Formula & Symmetry & System & Functional & Remark & Result \\
\hline
fluorinated monoclinic HfO2(001), with 7.6 bridging F per nm² & - & F atom (bonded to Si; one of 2 alike) of intact adsorbed SiF4, coverage 0.95 per nm² & PBEsol ΔSCF on r2SCAN+rVV10 geometries & not checked against measurements; one of several forms of this termination; the surface is metastable, as it has a lower form; at best metastable, as a reacted form is lower & core-level F 1s binding-energy shift (relative to F bonded to Si in gaseous SiF4) -2.43 eV \\
α-cristobalite SiO$_2$(101) with a single-silanol surface concentration of 4.9 × 10¹⁴ cm⁻² & - & reaction O-Mg(C5H5)* + H2O2 → O-Mg(OOH)* + CpH (co-reactant's ligand exchange; following O-H* + MgCp2 → O-Mg(C5H5)* + CpH; the grafted Mg is bonded to one O and one OH of the surface), 1.63 nm² cell & r2SCAN+rVV10 & - & zero-point correction to the activation barrier (from the adsorbed state) -0.14 eV; zero-point correction to the transition-state energy (relative to the separated reactants) -0.08 eV; zero-point correction to the adsorption energy before reaction 0.06 eV; zero-point correction to the reaction energy (from the separated reactants to the separated products) 0.01 eV \\
a-InGaO (In:Ga = 1:5) & - & O atom (bonded to 1 In and 2 Ga; 2.62 Å from the defect) at interstitial H (charge -1; as H on metal; nearest metals In at 1.8 Å, Ga at 2.5 Å, Ga at 2.7 Å, Ga at 2.9 Å and Ga at 3.0 Å) & LAK on r2SCAN geometries & such values missed their lab check; a learned potential made the glass; usually not the lowest form at this charge & quadrupole coupling C_Q of ¹⁷O 4.97 MHz \\
6-cation-layer rutile (P42/mnm) TiO$_2$(110) slab in vacuum & - & 2×1 cell, bare, doped with 2 Sc for Ti and 1 O vacancy per 38 Å² cell, dopants in the outermost cation layer & r2SCAN+rVV10 & not checked against measurements; the k-mesh can miss a band edge & ionisation energy (face near the dopants) 6.88 eV; ionisation energy (far face) 7.55 eV; electron affinity (face near the dopants) 4.61 eV; electron affinity (far face) 5.28 eV; computed band gap (counting any surface states) 2.27 eV \\
alpha-Al2O3 & R-3c & C on Al's site next to Zr on Al's site, charge -1, spin 1/2, about C1 symmetry, nucleus: Zr with 7 O at 1.91 to 2.82 Å and 1 C at 2.24 Å, part of the defect, 2.24 Å from the atom with the most spin & HSE06 hybrid DFT & this charge is never the stable one; the isotropic part lacks core polarization & axial ⁹¹Zr hyperfine coupling b (A∥ = a + 2b) -7.91 MHz \\
low-density amorphous structure of InGaZnO$_4$ at 5.24 grams per cubic centimetre & - & O atom (bonded to 2 In and 2 Zn; to 1 In, 1 Ga and 2 Zn without the defect; 3.17 Å from the defect) at an O vacancy with one H 4.2 Å away (charge -1; as H on metal; the missing O was bonded to 2 In and 1 Zn; the metals nearest to the vacant site are In at 1.6 Å, In at 1.8 Å, Zn at 2.2 Å, Zn at 2.6 Å and In at 3.4 Å) & r2SCAN meta-GGA & such values missed their lab check; a learned potential made the glass; metals trap two of the electrons, and in HSE06 such forms are almost never as stable as charge +1 & quadrupole coupling C_Q of ¹⁷O 2.38 MHz; field-gradient asymmetry η 0.83 \\
HfO$_2$/SiO$_2$ on Si$_{0.75}$Ge$_{0.25}$(001) pseudomorphically strained to Si & - & Si atom (bonded to 1 H at 1.48 Å, 2 Si at 2.32 to 2.33 Å and 1 Ge at 2.38 Å; bonded to the added H; 1.6 Å into the Si0.75Ge0.25 from the Si0.75Ge0.25/SiO2 interface at the channel's upper face) at a Si vacancy with added 3 H (charge 0; spin moment 1 μB; 2.9 Å into the Si0.75Ge0.25 from the Si0.75Ge0.25/SiO2 interface at the channel's upper face) in a stack & HSE06 ΔSCF & atoms' shifts narrowly missed their lab check; one small model of the interface; the alloy is an ordered stand-in; the mean of any spin-split line; the frozen core made Si's shifts 12% too large in test molecules & core-level Si 2p binding-energy shift (relative to the mean line inside the Si0.75Ge0.25 without the defect) -0.10 eV \\
SiH3SiHSiH3 adsorbed on Si-terminated tetragonal WSi2(112) precovered with 8.0 Cl per nm² & - & 1.24 nm² cell & rev-vdW-DF2 & the surface itself rearranges; the layer rearranges into a higher form than its reference, and a lower one may exist; the layer has a lower arrangement that the search missed; may include a further rebuilding of the surface & net Bader charge on the adsorbate 0.19 e; work function change on adsorption -0.32 eV; highest harmonic wavenumber of the adsorbate 2208 cm-1 \\
dissociation of adsorbed Mo(C$_6$H$_6$)$_2$ into adsorbed Mo(C$_6$H$_6$) and C$_6$H$_6$ on Si-terminated hexagonal MoSi$_2$(10-11) & - & - & RPBE//rev-vdW-DF2 & this method puts whole depositions too far uphill & reaction energy (each species adsorbed separately) -1.85 eV \\
gas-phase dissociative ionization e⁻ + LaCl2(OtBu) → LaCl2⁺ + OtBu + 2 e⁻ & - & - & ωB97M-V//ωB97X-D3(BJ) & not checked against measurements & thermochemical threshold energy at 0 K 11.02 eV \\
bare hexagonal La2O3(0001) & - & recoil ejection of O from the surface, kick along the outward normal to the O atom, which has 3 O-La bonds to the surface and is outermost, 1.20 nm² cell at 0 K, one trajectory after a recoil of 10.56 eV & r2SCAN molecular dynamics & - & magnetic moment within the O's atomic spheres (at 48.08 fs) 1.01 μB; magnetic moment within the O's atomic spheres (at 57.44 fs) 1.08 μB \\
Ru(0001), with a full layer of H in fcc hollows & - & C atom (in C8H21HfO4; bonded to 3 H and C; C-C 1.52 Å; one of 3 alike) of reacted Hf(OEt)4 (turned into C8H21HfO4 (with H from the slab, on Ru)), coverage 0.63 per nm² & r2SCAN ΔSCF on r2SCAN+rVV10 geometries & not checked against measurements; other products may be lower & core-level C 1s binding-energy shift (relative to C bonded to 3 H and C in gaseous Hf(OEt)4, after adding the adsorbate-free surface's work function) -0.83 eV; initial-state part of the C 1s shift (relative to C bonded to 3 H and C in gaseous Hf(OEt)4, after adding the adsorbate-free surface's work function) 0.60 eV; final-state (screening) part of the C 1s shift (relative to C bonded to 3 H and C in gaseous Hf(OEt)4, after adding the adsorbate-free surface's work function) -1.43 eV \\